Calculated properties

We ran r2SCAN with HSE06 band edges on the $\mathrm{Al_{Si}}$ defect in TiSi$_{2}$O$_{6}$ in C2/c, no. 15 (remark: further charges may be stable) and found that its transition level above valence band (0/-1) is 1.59 eV and its transition level below conduction band (0/-1) is 3.62 eV.
When the $\mathrm{Cr_{Mg}}$ defect in Mg$_{2}$TaN$_{3}$ in C2/m, no. 12 (Wyckoff 2d, x = 0, y = 0.5, z = 0.5) is calculated with r2SCAN with HSE06 band edges (remark: further charges may be stable), the transition level above valence band (+4/+3) is 0.22 eV, the transition level below conduction band (+4/+3) is 1.91 eV, the transition level above valence band (+3/+2) is 0.37 eV, the transition level below conduction band (+3/+2) is 1.76 eV, the transition level above valence band (+2/+1) is 0.47 eV and the transition level below conduction band (+2/+1) is 1.66 eV.
We ran HSE06 hybrid DFT on the $\mathrm{O_{P}}$ defect in MgBeSn$_{2}$P$_{4}$ in I$\bar{4}$, no. 82 and found that its transition level above valence band (+1/0) is 0.62 eV, its transition level below conduction band (+1/0) is 1.26 eV, its transition level above valence band (0/-1) is 0.91 eV and its transition level below conduction band (0/-1) is 0.97 eV.
We ran DD-RSH-CAM on the $\mathrm{Li_{Hg}}$ defect in HgCd$_{3}$Te$_{4}$ in I$\bar{4}$2m, no. 121 and found that its transition level above valence band (0/-1) is 0.04 eV and its transition level below conduction band (0/-1) is 1.43 eV.
We ran HSE06 hybrid DFT on the $\mathrm{Sn_{Sb}}$ defect in cubic tripotassium antimonide in Fm$\bar{3}$m, no. 225 and found that its transition level above valence band (+1/0) is 0.53 eV, its transition level below conduction band (+1/0) is 0.94 eV, its transition level above valence band (0/-1) is 1.16 eV and its transition level below conduction band (0/-1) is 0.31 eV.
When the $\mathrm{W_{i}}$ defect in 4H-carborundum is calculated with DD-RSH-CAM, the transition level above valence band (+1/0) is 2.07 eV.
When a $\mathrm{O_{i}}$-$\mathrm{Zr_{Si}}$ pair in α-quartz silicon dioxide in P3$_{2}$21, no. 154 is calculated with HSE06 hybrid DFT, the transition level above valence band (+2/+1) is 0.91 eV, the transition level below conduction band (+2/+1) is 6.87 eV, the transition level above valence band (+1/0) is 1.59 eV, the transition level below conduction band (+1/0) is 6.19 eV, the transition level above valence band (0/-1) is 3.69 eV and the transition level below conduction band (0/-1) is 4.09 eV.
We ran r2SCAN meta-GGA on a $\mathrm{Ge_{Zr}}$-$\mathrm{Cl_{O}}$ pair in baddeleyite (zirconium oxide) and found that its transition level above valence band (+1/-1) is 3.09 eV.